Calculated properties

We ran DFT (PBEsol) on Cu2InGaTe4 (space group I-4) (+2.25% biaxial strain in the (110) plane) and found that its strain energy E_s is 8.529 meV per atom and its direction-averaged in-plane stress σ_ip (positive for tension) is 2.100 GPa. When K4Cu4SeS3 (space group Imm2, #44) (-2.4% (010) biaxial strain) is calculated with PET-OMAD-S+D3(BJ) (machine-learned potential), the strain energy E_s is 12.78 meV per atom and the direction-averaged in-plane stress σ_ip (positive for tension) is -4.369 GPa. When wurtzite boron monophosphide (+1.5% (10-10) biaxial strain) is calculated with GFN1-xTB (tight binding), the strain energy E_s is 6.711 meV per atom and the direction-averaged in-plane stress σ_ip (positive for tension) is 5.829 GPa. We ran optPBE-vdW on KNaBa2Br6 (space group R3) (+0.75% biaxial strain in the (0001) plane) and found that its strain energy E_s is 0.268 meV per atom and its direction-averaged in-plane stress σ_ip (positive for tension) is 0.151 GPa. When Pt2Cu5Ni (space group I4/mmm, #139) (-1% (100) biaxial strain) is calculated with PET-OMAD-S (machine-learned potential), the strain energy E_s is 2.288 meV per atom and the direction-averaged in-plane stress σ_ip (positive for tension) is -3.006 GPa. We ran DFT (PBEsol) on Na2Li2SnO4 (space group C2/m) (+3% uniaxial strain along [100]) and found that its strain energy E_s is 3.509 meV per atom and its axial stress under uniaxial loading (tensile positive) is 3.159 GPa. When ZnO2 (space group Pa-3) (+1% biaxial strain in the (110) plane, other dimensions held) is calculated with r2SCAN meta-GGA, the strain energy E_s is 2.211 meV per atom and the direction-averaged in-plane stress σ_ip (positive for tension) is 3.591 GPa. When Hf3Ge3N8 (space group R-3m, #166) (-3% (11-20) biaxial strain) is calculated with SevenNet-0 (machine-learned potential), the strain energy E_s is 23.37 meV per atom and the direction-averaged in-plane stress σ_ip (positive for tension) is -10.39 GPa. We ran DFT-LDA on CsTlO2 (space group R-3m, #166) (biaxially strained by -2.25% in the (0001) plane, cell otherwise fixed) and found that its strain energy E_s is 13.20 meV per atom and its direction-averaged in-plane stress σ_ip (positive for tension) is -5.740 GPa. We ran GFN1-xTB (tight binding) on wurtzite boron nitride (+2.4% uniaxial deformation along [1-100]) and found that its strain energy E_s is 8.892 meV per atom and its axial stress under uniaxial loading (tensile positive) is 19.83 GPa. When Si2N2O (space group Cmc21) (-1% uniaxial strain along [001]) is calculated with DFT (PBEsol), the strain energy E_s is 1.197 meV per atom and the axial stress under uniaxial loading (tensile positive) is -2.979 GPa. When cubic BAs (space group F-43m) (+3% uniaxial strain along [001]) is calculated with r2SCAN+D3(BJ)-ATM, the strain energy E_s is 10.13 meV per atom and the axial stress under uniaxial loading (tensile positive) is 8.034 GPa. When Cs3K2AgSb2 (space group R-3m, #166) (biaxially strained by -4.5% in the (0001) plane, cell otherwise fixed) is calculated with DFT-LDA, the strain energy E_s is 27.21 meV per atom and the direction-averaged in-plane stress σ_ip (positive for tension) is -2.848 GPa. When half-Heusler ErPtBi (+1% (001) biaxial strain) is calculated with CHGNet 0.3.0 (machine-learned potential), the strain energy E_s is 1.011 meV per atom and the direction-averaged in-plane stress σ_ip (positive for tension) is 0.659 GPa. We ran r2SCAN+rVV10+SOC on CuNbO3 (space group C2/m, #12) (biaxially strained by +2% in the (001) plane, cell otherwise fixed) and found that its strain energy E_s is 4.208 meV per atom and its direction-averaged in-plane stress σ_ip (positive for tension) is 2.449 GPa. We ran r2SCAN+rVV10+SOC on CsPb2F5 (space group I4/mmm, #139) (uniaxially strained by +1.6% along [100], zero transverse strain) and found that its strain energy E_s is 1.447 meV per atom and its axial stress under uniaxial loading (tensile positive) is 1.556 GPa.